At the HISS level, substitutional yttrium on the hafnium site (YHf) in polar orthorhombic HfO2 [Pca21] (total magnetic moment 2 μB for q = +1 and 1 μB for q = 0) (remark: the same atoms are lower as another defect; such values missed their lab check) shows a vertical emission energy if radiative (electron capture at charge +1) of 4.61 eV and a vertical photoionization energy (hole release from charge +1) of 2.35 eV.